When hexagonal Ta3Ti3Ge2Si (No. 189) is calculated with r2SCAN+D3(BJ)+SOC, the density of states within about 0.2 eV of the Fermi level is 0.734 states/eV per atom.

When Ca3Al (Pm-3m) is calculated with WC (remark: doubtful), the density of states within about 0.2 eV of the Fermi level is 1.388 states/eV per atom.

When orthorhombic HfTaGa (No. 69) is calculated with mBEEF, the density of states within about 0.2 eV of the Fermi level is 0.398 states/eV per atom.

When orthorhombic Ba2ScO3 (No. 71) (+1.5% strain along [001], no Poisson relaxation) is calculated with r2SCAN+SOC, the density of states within about 0.2 eV of the Fermi level is 0.122 states/eV per atom, the energy relative to the unstrained cell is 2.033 meV/atom and the uniaxial stress, positive in tension is 2.268 GPa.

We ran HSE06 on Pt2B (P63/mmc) (+2.25% shear strain between [0001] and [11-20]) and found that its density of states within about 0.2 eV of the Fermi level is 0.488 states/eV per atom, its energy relative to the unstrained cell is -0.287 meV/atom and its shear stress is -0.166 GPa.

When orthorhombic TiVSi2 (No. 71) is calculated with r²SCAN, the density of states within about 0.2 eV of the Fermi level is 0.559 states/eV per atom, the mean Fermi velocity is 4.578 10⁵ m/s, the Drude plasma energy (mean over directions) is 5.288 eV and the resistivity times mean free path, ρλ (mean over directions) is 9.806 10⁻¹⁶ Ω m².

We ran vdW-DF3-opt1 on PdCu2Ag (P4/mmm) and found that its density of states within about 0.2 eV of the Fermi level is 0.254 states/eV per atom.

We ran r²SCAN on tetragonal CsCo2P2 (No. 139) (uniaxial [001] strain of -0.8%) and found that its density of states within about 0.2 eV of the Fermi level is 0.458 states/eV per atom, its energy relative to the unstrained cell is 0.341 meV/atom and its uniaxial stress, positive in tension is -0.635 GPa.

When rhombohedral In3Te4 (No. 166) is calculated with HSE06+D3(BJ), the density of states within about 0.2 eV of the Fermi level is 0.175 states/eV per atom.

We ran r2SCAN+rVV10 on Cu2Sb-type MnAlGe (P4/nmm) (+2% uniaxial strain along [001]) and found that its density of states within about 0.2 eV of the Fermi level is 0.314 states/eV per atom, its spin polarisation near the Fermi level is 48.76 %, its largest spin moment on one atom is 2.611 μB, its energy relative to the unstrained cell is 4.386 meV/atom and its uniaxial stress, positive in tension is 4.635 GPa. Measurements on unstrained MnAlGe (Cu2Sb type, P4/nmm) find an ordered moment of 1.7 μB (for Mn, M(I) site).

We ran WC on trigonal Mg2ZnBi2 (No. 156) and found that its density of states within about 0.2 eV of the Fermi level is 0.181 states/eV per atom.

When Ti6InSn (P-6m2) is calculated with LDA, the density of states within about 0.2 eV of the Fermi level is 0.885 states/eV per atom.

We ran MS2 on cubic Zr7In (No. 225) and found that its density of states within about 0.2 eV of the Fermi level is 1.319 states/eV per atom.

We ran rVV10 on trigonal ZrTi2SSe5 (No. 156) and found that its density of states within about 0.2 eV of the Fermi level is 0.266 states/eV per atom, its shear modulus (Hill average) is 22.86 GPa, its Young's modulus (Hill average) is 56.82 GPa, its elastic constant C11 is 106.6 GPa, its elastic constant C12 is 25.40 GPa and its elastic constant C13 is 14.08 GPa.

We ran HISS on rhombohedral Pt2Co3 (No. 166) (fixed Pt2Cu3 cell) and found that its density of states within about 0.2 eV of the Fermi level is 0.282 states/eV per atom, its spin polarisation near the Fermi level is -18.01 % and its largest spin moment on one atom is 2.393 μB.

We ran PBEsol on cubic MgRh3B (No. 221) and found that its density of states within about 0.2 eV of the Fermi level is 0.759 states/eV per atom, its shear modulus (Hill average) is 107.7 GPa, its Young's modulus (Hill average) is 273.6 GPa, its elastic constant C11 is 421.0 GPa, its elastic constant C12 is 87.21 GPa and its elastic constant C44 is 79.72 GPa.

We ran PBEsol+U on tetragonal BaLaHf2O5 (No. 123) and found that its density of states within about 0.2 eV of the Fermi level is 0.195 states/eV per atom.

We ran HSE06 on AgAuIn2 (P-3m1) and found that its density of states within about 0.2 eV of the Fermi level is 0.369 states/eV per atom, its mean Fermi velocity is 11.18 10⁵ m/s, its elastic constant C11 is 60.27 GPa, its elastic constant C12 is 72.92 GPa, its elastic constant C13 is 55.12 GPa and its elastic constant C33 is 99.04 GPa.

When 2H-niobium disulfide ((0001) in-plane biaxial strain of -1.2%) is calculated with GFN1-xTB (tight binding) (remark: doubtful: it relaxed to a cell whose proportions differ from the given one's by over 8%), the density of states within about 0.2 eV of the Fermi level is 1.329 states/eV per atom, the energy relative to the unstrained cell is 1.525 meV/atom and the mean in-plane stress, positive in tension is -1.883 GPa.

We ran HSE12s on SnGe3C2 (Cm) (at 2 GPa) and found that its density of states within about 0.2 eV of the Fermi level is 0.250 states/eV per atom.

When tetragonal AuCu2SiS4 (No. 121) is calculated with TM, the density of states within about 0.2 eV of the Fermi level is 0.680 states/eV per atom.

When monoclinic RuGe2 (No. 12) (at a pressure of 20 GPa) is calculated with r²SCAN (remark: doubtful: the average over energy may be far from the value at the Fermi level itself, and can even change the other way), the density of states within about 0.2 eV of the Fermi level is 0.157 states/eV per atom.

When hexagonal SrAgSn (No. 194) (fixed BaAgSn cell) is calculated with optB86b-vdW, the density of states within about 0.2 eV of the Fermi level is 0.954 states/eV per atom.

When tetragonal ScPt5P (No. 123) is calculated with PBEsol, the density of states within about 0.2 eV of the Fermi level is 0.198 states/eV per atom, the shear modulus (Hill average) is 86.23 GPa, the Young's modulus (Hill average) is 230.4 GPa, the elastic constant C11 is 335.0 GPa, the elastic constant C12 is 213.0 GPa and the elastic constant C13 is 157.3 GPa.